ZrNi3Be2 [Cmmm], partner: Mg(0001) by r²SCAN → work of adhesion to Mg(0001) by r2SCAN 2.38 J/m², wetting ratio with Mg(0001) by r2SCAN 1.95
L12 Al3Lu [Pm-3m], partner: Mg(0001) by r²SCAN → work of adhesion to Mg(0001) by r2SCAN 1.65 J/m²
hexagonal Y-Co-Ni-Al compound Y3CoNi2Al3 [P-62m], partner: Mg(0001) by r²SCAN → work of adhesion to Mg(0001) by r2SCAN 1.79 J/m²
hexagonal Zr3BeB5 (zirconium beryllium boride) [P-62m], partner: Mg(0001) by r²SCAN → work of adhesion to Mg(0001) by r2SCAN 3.68 J/m², wetting ratio with Mg(0001) by r2SCAN 3.01
orthorhombic Th-Ni-Ru-Be compound ThNi2RuBe2 [Cmmm], partner: Mg(0001) by r²SCAN → work of adhesion to Mg(0001) by r2SCAN 2.12 J/m², wetting ratio with Mg(0001) by r2SCAN 1.73
cubic Sc3GaO (scandium gallium oxide) [Pm-3m], partner: Mg(0001) by r²SCAN → work of adhesion to Mg(0001) by r2SCAN 1.86 J/m²
hexagonal Sc3MgO (scandium magnesium oxide) [P63/mmc] by r²SCAN → work of adhesion to Mg(0001) by r2SCAN 1.89 J/m², wetting ratio with Mg(0001) by r2SCAN 1.55
hexagonal Y-Ni-Al compound YNiAl [P-62m], partner: Mg(0001), face: (1 1 0) by r²SCAN → work of adhesion to Mg(0001) by r2SCAN 1.70 J/m², wetting ratio with Mg(0001) by r2SCAN 1.39
cubic Hf3TaN (hafnium tantalum nitride) [Pm-3m], partner: Mg(0001) by r²SCAN → work of adhesion to Mg(0001) by r2SCAN 2.27 J/m², wetting ratio with Mg(0001) by r2SCAN 1.86